GGA-PBEsol predicts that the (100) face of PbCd2S3 (Imm2) (t_film = 4.2 Å) has a mean nearest-neighbour (NN) spacing of 2.482 Å, a geometric slab thickness excluding atomic radii of 2.974 Å and a minimum distance between any two atoms of 2.438 Å.
DFT-LDA predicts that SnGe2Si3N8 (C2) has a calculated largest spacing between adjacent energy levels near the Fermi level of 2.426 eV and a calculated E_LUMO − E_HOMO of 2.426 eV.
PET-OMAD-S (machine-learned potential) gives rock-salt indium(III) nitride a bulk modulus K of 172 GPa. As measured, it has a bulk modulus of 170 GPa (rocksalt).
PBE0@PBE gives Cl_i⁰ in Li6ZnCl8 (Fm-3m) (30-site supercell) a calculated E_LUMO − E_HOMO of 2.361 eV, a net spin magnetization integrated over the cell of 1 Bohr magnetons and a largest atomic spin magnetic moment of 0.259 Bohr magnetons.
WC gives S_P (next to 1 Al and 3 Ga) in Ga2AlP2Sb (P3m1) (site fraction 1/8) (remark: doubtful: it includes the strain energy of another functional's geometry) a substitutional energy of 0.0 eV.
HSE06@PBE predicts that LiInAsCl (R3m) has a calculated smallest valence-to-conduction band gap at the same k-point of 1.606 eV.
HSE06@PBE gives the (010) face of Ga4PAs3 (Cm) (t_film = 6.0 Å) an electron affinity χ of 4.5 eV.
GGA-PBEsol predicts that Zn substituting for Ga (site 2 of 3) in GaAlAs2 (P3m1) (1 in 9) (remark: doubtful) has a net spin magnetization integrated over the cell of 0.042 Bohr magnetons and a largest atomic spin magnetic moment of 0.003 Bohr magnetons.
GGA-PBE gives V_Sn⁰ in Zn2SnGeO6 (R3) (40-site supercell) an average outward breathing displacement of the defect's nearest neighbours of 0.144 Å and a maximum atomic displacement in the host lattice of 0.469 Å.
PBEsol+D3(BJ) gives the (11-20) face of Cd3SSeTe (P3m1) (t_film = 6.6 Å) an electron affinity χ of 4.2 eV.
PET-OMat-S (machine-learned potential) predicts that the (010) face of InGaAlP3 (Cm) (t_film = 4.0 Å) has a surface energy σ of 0.6 J m-2.
GGA-PBE gives C substituting for N (site 3 of 4) in α-Si3N4 (P31c) (1 in 16) a net spin magnetization integrated over the cell of 1 Bohr magnetons and a largest atomic spin magnetic moment of 0.364 Bohr magnetons.
GGA-PBE predicts that Ta_Zr (4-fold site) in Zr3GeO8 (I-42m) (site fraction 1/6) has a lattice constant a of 5.041 Å, a cell length c of 10.57 Å, a mean dopant-site bond length (CN = 4) of 1.975 Å and a relative change in volume per atom of -0.485 %.
HSEsol gives the (11-20) surface of Cd2HgSeTe2 (P3m1) (4.5 Å film) an ionization potential of 5.9 eV.
RPBE gives Zn_Hg⁰ in HgZnS2 (R3m) (28-site supercell) a calculated largest spacing between adjacent energy levels near the Fermi level of 0.682 eV and a calculated E_LUMO − E_HOMO of 0.682 eV.
DFT-LDA gives Sr2ZrRuO6 (C2/m) an average DOS within approximately ±0.4 eV of the Fermi level of 0.415 states/eV per atom and a largest atomic spin magnetic moment of 0.001 Bohr magnetons.
r²SCAN gives the (001) surface of BiPO4 (Cmcm) (3.6 Å film) a mean nearest-neighbour (NN) spacing of 1.648 Å, a geometric slab thickness excluding atomic radii of 2.436 Å and a minimum distance between any two atoms of 1.528 Å.
GGA-PBE predicts that an atomically thin sheet of In4Te3S has a mean nearest-neighbour (NN) spacing of 2.746 Å, a thickness d from the bottommost to the topmost atom of 5.706 Å, a lattice constant a of 4.257 Å, a b of 7.344 Å, a Te–neighbour distance averaged over the 3 closest atoms of 2.858 Å and a S–neighbour distance averaged over the 3 closest atoms of 2.607 Å.
rVV10 predicts that an atomically thin sheet of Ga4Se3S (Cm) (1 monolayer) (remark: doubtful) has an ionization potential of 6.0 eV.
DFT-LDA predicts that V_Zn⁰ in BeZnO2 (P3m1) (36-site supercell, all Δμ = 0 relative to the elemental phases) (remark: doubtful: it includes the strain energy of another functional's geometry) has an E_f of 5.7 eV.
GGA-PBE gives the (001) face of B1 zirconium mononitride (t_film = 4.6 Å) (remark: doubtful: it includes the strain energy of another functional's geometry) a surface energy σ of 1.4 J m-2.
GGA-PBE gives the (10-10) face of PtAu (R-3m) (t_film = 4.9 Å) (remark: doubtful: it includes the strain energy of another functional's geometry) a surface energy σ of 1.2 J m-2.
PET-OMAD-S+D3(BJ) (machine-learned potential) gives Ag3BiSe3 (R3c) a bulk modulus K of 43 GPa.
PBEsol+D3 predicts that V_Bi⁰ (site 3 of 6) in Bi3Te2Se (P3m1) (36-site supercell) has a calculated E_LUMO − E_HOMO of 0.000 eV.
GGA-PBEsol predicts that P_Si (site 3 of 5) in Sn2Ge5Si5 (Pm) (site fraction 1/10) has a lattice constant a of 7.030 Å, a b of 4.048 Å, a cell length c of 9.888 Å, a mean dopant-site bond length (CN = 4) of 2.526 Å and a relative change in volume per atom of -0.149 %.
PET-OMat-S (machine-learned potential) gives Cd_In in Ba3In2O5F2 (I4/mmm) (site fraction 1/4) a substitutional energy of 2.5 eV.
PBE+D3(BJ) predicts that Bi_Se (next to 2 Sn and 1 Zr) in ZrSnSe4 (P2/m) (site fraction 1/16) has a substitutional energy of 1.0 eV.
GGA-PBE gives the (110) face of Ni2ZnCu (Fm-3m) (t_film = 4.0 Å) (remark: doubtful) an average DOS within approximately ±0.2 eV of the Fermi level of 0.923 states/eV per atom.
rSCAN predicts that the (001) face of rock-salt zinc(II) oxide (t_film = 10.7 Å) has an ionization potential of 5.3 eV. Measurements on ZnO (P63mc) find an ionisation energy of 7.82 eV (photoemission threshold).
PET-MAD-S 1.6 (machine-learned potential) predicts that TiNbSi4 (Amm2) has a lowest optical-branch frequency at the BZ center (negative for an imaginary mode) of 155.2 cm⁻¹.
GGA-PBEsol predicts that Zr4CrN5 (Immm) has a magnetic moment per atom of 0.2 Bohr magnetons per atom.
r²SCAN gives Fe2PdPt5 (Fmmm) a magnetic moment per atom of 1.0 Bohr magnetons per atom.